Computed values

Meep, on r2SCAN run on Y2RhSi2 (#12) finished: wire-grid polarizer extinction ratio at 365 nm = 26.6 dB, wire-grid transmission for the passed polarisation at 365 nm = 65 %
Meep, on r2SCAN run on Fe5Al2Si (#139) finished: wire-grid polarizer extinction ratio at 365 nm = 26.1 dB, wire-grid transmission for the passed polarisation at 365 nm = 66 %
Meep, on r2SCAN with the gap of G0W0@r2SCAN run on LaZnSbO (#129), gap: G0W0, wavelength: 365, period: 100, width: 30, height: 150 finished: wire-grid polarizer extinction ratio at 365 nm = 35.8 dB, wire-grid transmission for the passed polarisation at 365 nm = 51 %
Meep, on r2SCAN run on Ni2Ga (#194) finished: wire-grid polarizer extinction ratio at 365 nm = 20.6 dB, wire-grid transmission for the passed polarisation at 365 nm = 65 %
Meep, on r2SCAN with the gap of HSE06 run on Bi2MgMnO6 (#14) finished: wire-grid polarizer extinction ratio at 365 nm = 9.9 dB, wire-grid transmission for the passed polarisation at 365 nm = 81 %
Meep, on r2SCAN run on Fe2Co3Ge (#164) finished: wire-grid polarizer extinction ratio at 365 nm = 32.5 dB, wire-grid transmission for the passed polarisation at 365 nm = 67 %
Meep, on r2SCAN run on Mg7Ga (#187) finished: wire-grid polarizer extinction ratio at 365 nm = 22.8 dB, wire-grid transmission for the passed polarisation at 365 nm = 85 %
Meep, on r2SCAN+rVV10 run on Co2PdTe6 (#162) finished: wire-grid polarizer extinction ratio at 365 nm = 25.1 dB, wire-grid transmission for the passed polarisation at 365 nm = 66 %
Meep, on r2SCAN+rVV10 run on CoTa3S6 (#182) finished: wire-grid polarizer extinction ratio at 365 nm = 24.2 dB, wire-grid transmission for the passed polarisation at 365 nm = 68 %
Meep, on r2SCAN run on Sc2Pt (Pnma) finished: wire-grid polarizer extinction ratio at 365 nm = 24.6 dB, wire-grid transmission for the passed polarisation at 365 nm = 66 %
Meep, on r2SCAN run on Hf3CS3 (#11) finished: wire-grid polarizer extinction ratio at 365 nm = 18.3 dB, wire-grid transmission for the passed polarisation at 365 nm = 67 %
Meep, on r2SCAN+rVV10 run on 1T-titanium diselenide finished: wire-grid polarizer extinction ratio at 365 nm = 25.7 dB, wire-grid transmission for the passed polarisation at 365 nm = 67 %
Meep, on r2SCAN+rVV10 with the gap of HSE06 run on Ba2Mn2As2O (#194) finished: wire-grid polarizer extinction ratio at 365 nm = 24.6 dB, wire-grid transmission for the passed polarisation at 365 nm = 67 %
Meep, on r2SCAN run on nickel (Ni) finished: wire-grid polarizer extinction ratio at 365 nm = 23.9 dB, wire-grid transmission for the passed polarisation at 365 nm = 70 %
Meep, on r2SCAN run on Ruddlesden–Popper Sr4V3O10 finished: wire-grid polarizer extinction ratio at 365 nm = 9.8 dB, wire-grid transmission for the passed polarisation at 365 nm = 76 %
Meep, on r2SCAN run on Ba3Cu4As4 (#12) finished: wire-grid polarizer extinction ratio at 365 nm = 25.5 dB, wire-grid transmission for the passed polarisation at 365 nm = 66 %
Meep, on r2SCAN+U with the gap of HSE06 run on Li2Cu5Si4O14 (#2) finished: wire-grid polarizer extinction ratio at 365 nm = 0.0 dB, wire-grid transmission for the passed polarisation at 365 nm = 96 %
Meep, on r2SCAN run on HfFeGe (#189) finished: wire-grid polarizer extinction ratio at 365 nm = 29.5 dB, wire-grid transmission for the passed polarisation at 365 nm = 65 %
Meep, on r2SCAN with the gap of HSE06 run on MnI2·2H2O (#12) finished: wire-grid polarizer extinction ratio at 365 nm = 0.0 dB, wire-grid transmission for the passed polarisation at 365 nm = 96 %
Meep, on r2SCAN run on Dy2Y2Ir3 (I213) finished: wire-grid polarizer extinction ratio at 365 nm = 31.9 dB, wire-grid transmission for the passed polarisation at 365 nm = 68 %
Meep, on r2SCAN run on LiHf3Si3 (#12) finished: wire-grid polarizer extinction ratio at 365 nm = 32.8 dB, wire-grid transmission for the passed polarisation at 365 nm = 64 %
Meep, on r2SCAN with the gap of HSE06 run on wurtzite-derived Zn3WN4 finished: wire-grid polarizer extinction ratio at 365 nm = 0.7 dB, wire-grid transmission for the passed polarisation at 365 nm = 96 %
Meep, on r2SCAN+rVV10 run on MgCuIn2 (#63) finished: wire-grid polarizer extinction ratio at 365 nm = 28.2 dB, wire-grid transmission for the passed polarisation at 365 nm = 79 %
Meep, on r2SCAN run on NiCu3 (#221) finished: wire-grid polarizer extinction ratio at 365 nm = 21.7 dB, wire-grid transmission for the passed polarisation at 365 nm = 66 %
Meep, on r2SCAN+rVV10 run on GdPb3 (#221) finished: wire-grid polarizer extinction ratio at 365 nm = 26.9 dB, wire-grid transmission for the passed polarisation at 365 nm = 71 %
Meep, on PBEsol run on L21 Cu2ZrIn, gap: HSE06, wavelength: 365, period: 100, width: 30, height: 150 finished: wire-grid polarizer extinction ratio at 365 nm = 39.0 dB, wire-grid transmission for the passed polarisation at 365 nm = 62 %
Meep, on r2SCAN run on alpha-tungsten monoboride (#141) finished: wire-grid polarizer extinction ratio at 365 nm = 27.9 dB, wire-grid transmission for the passed polarisation at 365 nm = 66 %
Meep, on r2SCAN with the gap of HSE06 run on Ag2MgSnS4 (#111) finished: wire-grid polarizer extinction ratio at 365 nm = 5.3 dB, wire-grid transmission for the passed polarisation at 365 nm = 84 %
Meep, on r2SCAN run on Sc6NiTe2 (#189) finished: wire-grid polarizer extinction ratio at 365 nm = 24.7 dB, wire-grid transmission for the passed polarisation at 365 nm = 65 %
Meep, on r2SCAN+U with the gap of HSE06 run on LiV2O5 (#31) finished: wire-grid polarizer extinction ratio at 365 nm = 0.4 dB, wire-grid transmission for the passed polarisation at 365 nm = 95 %
Meep, on r2SCAN+rVV10 run on Cu2SiTe2Se (Imm2) finished: wire-grid polarizer extinction ratio at 365 nm = 27.5 dB, wire-grid transmission for the passed polarisation at 365 nm = 66 %
Meep, on r2SCAN run on Hf2Ag2Au (#63) finished: wire-grid polarizer extinction ratio at 365 nm = 24.0 dB, wire-grid transmission for the passed polarisation at 365 nm = 65 %